Simulation summary

Task: estimate the r²SCAN+D3(BJ) result for orthorhombic Hf2PdSi2 (hafnium palladium silicide) in Immm.
Answer: atomic volume 16.2 Å3/atom

Task: estimate the HISS result for cubic Hf3Sn intermetallic in Pm-3m.
Answer: atomic volume 21.7 Å3/atom